First-principles data

1. ordered Sn2ZnSe0.5Te2.5 (No. 156): PET-OMat-S (machine-learned potential) enthalpy of formation -0.28 eV atom⁻¹
2. Ga2AsN (No. 8): SOGGA volume per atom 16.0 Å³/atom
3. V5Pd (No. 65): r²SCAN dimensionless electron–phonon coupling λel-ph 0.477, electron MFP at 300 K 4.071 nm
4. LaLuZrGa2 (No. 119), at 8 GPa: HSE (remark: without LO-TO splitting) highest Γ-point phonon frequency 249 cm^-1
5. SnTeSe (No. 1): rVV10 volume per atom 29.6 Å³/atom
6. CaCu4Tl (No. 216): r²SCAN (remark: without LO-TO splitting) highest Γ-point phonon frequency 236 cm^-1
7. Rb2Li2SnO4 (No. 12): HSE calculated bandgap energy 4.30 eV
8. TlCu2InCl6 (R-3), at 2 GPa: PET-OMat-S (machine-learned potential) (remark: without LO-TO splitting) highest Γ-point phonon frequency 286 cm^-1
9. BiSb3Si2O10 (No. 1): MACE-MPA-0+D3(BJ) (machine-learned potential) enthalpy of formation -2.06 eV atom⁻¹
10. La3Au3SbAs2H3 (R3): HSE (remark: without LO-TO splitting) highest Γ-point phonon frequency 1314 cm^-1
11. 4H-ZnS, at 2.5 GPa: optPBE-vdW calculated lowest direct bandgap 2.150 eV; vs lab value: ZnS (4H, P63mc) at ambient pressure: band gap 3.85 eV
12. Ru5Ni (No. 187), at 10 GPa: GGA-PBEsol lowest Γ-point phonon frequency excluding acoustic modes (imaginary reported as negative) 87.42 cm^-1
13. NaMg4As3 (No. 166): mBEEF volume per atom 22.9 Å³/atom
14. WVC2 (P-6): GGA-PBEsol lowest Γ-point phonon frequency excluding acoustic modes (imaginary reported as negative) 119.7 cm^-1, ρph(300 K) in the ab plane 34.74 uOhm cm, c-axis electron-phonon resistivity at 300 K 89.88 uOhm cm, dimensionless electron–phonon coupling λel-ph 0.533, electron MFP at 300 K 4.116 nm
15. MgNiO2 (No. 47), -3% uniaxial strain along [001]: r²SCAN net spin moment 0.00 μB/atom
16. Y3AgAuIn (I4/mmm): SOGGA density of states within about 0.4 eV of the Fermi energy 0.755 states/eV per atom, energy of mixing ΔE_mix (reference states: Y3Ag2In and Y3Au2In, both in space group P4/mmm) -3.211 meV per atom